DFT results

formula & space group & system & method & result \\
\hline
HgZn2S2Se & P3m1 & - & Stillinger-Weber (force field) & C44 25.19 GPa; VRH Poisson's ratio 0.348; longitudinal sound velocity v_l (polycrystalline) 4.348 km s⁻¹; polycrystalline transverse sound velocity 2.098 km s⁻¹; θ_D from the mean sound velocity 249.4 K \\
Cl₄Cs₂I₂Te & I4/m, no. 87 & - & PET-OMat-S (machine-learned potential) & C44 2.10 GPa; VRH Poisson's ratio 0.256; longitudinal sound velocity v_l (polycrystalline) 1.504 km s⁻¹; polycrystalline transverse sound velocity 0.862 km s⁻¹; θ_D from the mean sound velocity 82.16 K \\
ClNdO₄Sb₂ & P4/mmm, no. 123 & - & MACE-MPA-0 (machine-learned potential) & C44 2.41 GPa; VRH Poisson's ratio 0.380 \\
MgTi3Ru4 & R-3m & on the lattice of MgTi3Fe4 & SevenNet-0 (machine-learned potential) & C44 74.47 GPa; VRH Poisson's ratio 0.381; longitudinal sound velocity v_l (polycrystalline) 6.915 km s⁻¹; polycrystalline transverse sound velocity 3.035 km s⁻¹; θ_D from the mean sound velocity 431.8 K \\
ordered Hg₀.₅Zn₀.₅Te & P6₃mc, no. 186 & - & PET-OMat-S (machine-learned potential) & C44 14.75 GPa; VRH Poisson's ratio 0.314; longitudinal sound velocity v_l (polycrystalline) 2.996 km s⁻¹; polycrystalline transverse sound velocity 1.560 km s⁻¹; θ_D from the mean sound velocity 161.8 K \\
GaNi₃Pd₄ & I4/mmm, no. 139 & - & MACE-MPA-0 (machine-learned potential) & C44 98.46 GPa; VRH Poisson's ratio 0.326; longitudinal sound velocity v_l (polycrystalline) 4.965 km s⁻¹; polycrystalline transverse sound velocity 2.521 km s⁻¹; θ_D from the mean sound velocity 352.4 K \\
W3Mo4 & I4/mmm & - & MACE-MPA-0 (machine-learned potential) & C44 112.4 GPa; VRH Poisson's ratio 0.326; longitudinal sound velocity v_l (polycrystalline) 6.027 km s⁻¹; polycrystalline transverse sound velocity 3.060 km s⁻¹; θ_D from the mean sound velocity 406.7 K \\
AgFePt₂ & P4/mmm, no. 123 & - & EAM (force field) & C44 61.42 GPa; VRH Poisson's ratio 0.369; longitudinal sound velocity v_l (polycrystalline) 3.881 km s⁻¹; polycrystalline transverse sound velocity 1.769 km s⁻¹; θ_D from the mean sound velocity 245.4 K \\
FeN (iron mononitride) & F-43m, no. 216 & at the lattice parameters of ZnN & DFT (PBEsol) & C44 68.78 GPa; highest spin magnetic moment among all atomic sites 0.000 Bohr magnetons; VRH Poisson's ratio 0.196; longitudinal sound velocity v_l (polycrystalline) 5.891 km s⁻¹; polycrystalline transverse sound velocity 3.623 km s⁻¹; θ_D from the mean sound velocity 526.8 K \\
MnNi₆Sn & P4/mmm, no. 123 & - & SevenNet-l3i5 (machine-learned potential) & C44 90.35 GPa; VRH Poisson's ratio 0.334; longitudinal sound velocity v_l (polycrystalline) 5.297 km s⁻¹; polycrystalline transverse sound velocity 2.644 km s⁻¹; θ_D from the mean sound velocity 385.9 K \\
AgScSe₂ & P3m1, no. 156 & - & PET-MAD-S 1.6 (machine-learned potential) & C44 5.99 GPa; VRH Poisson's ratio 0.394; longitudinal sound velocity v_l (polycrystalline) 3.860 km s⁻¹; polycrystalline transverse sound velocity 1.616 km s⁻¹; θ_D from the mean sound velocity 189.0 K \\
Ag₂Rh₃ & R-3m, no. 166 & - & SevenNet-l3i5 (machine-learned potential) & C44 27.79 GPa; VRH Poisson's ratio 0.383; longitudinal sound velocity v_l (polycrystalline) 4.418 km s⁻¹; polycrystalline transverse sound velocity 1.921 km s⁻¹; θ_D from the mean sound velocity 258.1 K \\